Computed values

crystal; space group; case; theory; remark; electron affinity [eV]; lab value
MgCu2GeSe4; #121; (100) facet, 11.4 Å thick; r²SCAN; -; 5.18; -
Pb2CdSnSe4; #160; (11-20) facet, 10.5 Å thick; vdW-DF-cx; -; 4.19; -
PtTe; P42/mmc; (101) surface, 10.2 Å film; r²SCAN; -; 5.03; -
NdAlH6; R-3m; (11-20) surface, 6.3 Å film; PBEsol+SOC; -; 4.56; -
RuBiSb; #14; (010) facet, 13.6 Å thick; HSE06; -; 4.37; -
HfWO4; #109; (110) facet, 9.6 Å thick; LDA; -; 4.53; -
MgO; P63mc; (11-20) surface, 8.1 Å film; r²SCAN; -; 2.17; MgO (rocksalt, Fm-3m): electron affinity 0.85 eV (300 K)
Ge3S2I2; #12; nanosheet, 1L nanosheet; HISS+SOC; -; 3.96; -
PbSn2S3; #164; (11-20) facet, 8.2 Å thick; HSE06; -; 3.29; -
PbSn4Se5; C2/m; (100) surface, 6.1 Å film; SG4; doubtful: the cells may differ in a second way, such as a distortion that only some of them made, so their differences needn't come from the stated change; 4.05; -
In4GaAs2Sb3; Imm2; (100) surface, 6.7 Å film; mTASK; -; 3.77; -
Cs2TeCl4I2; I4/mmm; (101) surface, 6.3 Å film; LDA; -; 3.76; -